Within DFT (PBEsol), Al₄Ca in amorphous form (quenched from the melt) (remark: a learned potential made the glass) is found to have a typical nearest Ca–Ca distance of 3.71 Å, a typical Ca→Al NN distance of 3.06 Å and a typical nearest Al–Al distance of 2.64 Å.